single Rh adatom at a B-type step on Rh(111) with 50% Cu in the edge row, at every other site by r2SCAN+rVV10 (remark: this method missed its lab check on metal adatoms; the adatom is metastable, as it's lower once it enters or rearranges the surface; the slab's magnetism may be an artefact; the added element's arrangement is assumed) -> adsorption energy at the step's foot, from the free atom (negative if bound) -5.060 eV